1. wurtzite zinc(II) oxide in P63mc, Ag–Mg complex (Ag_{Zn}–Mg_{Zn}), charge +1, spin 1, about C1 symmetry, nucleus: Zn with 4 O at 1.95 to 2.01 Å, 3.41 Å from the atom with the most spin: HSE (remark: the isotropic part lacks core polarization) principal component of A(⁶⁷Zn) with the smallest absolute value -5.19 MHz, intermediate-magnitude principal value of the ⁶⁷Zn hyperfine tensor -5.63 MHz, ⁶⁷Zn A-tensor principal value (largest by magnitude) -7.28 MHz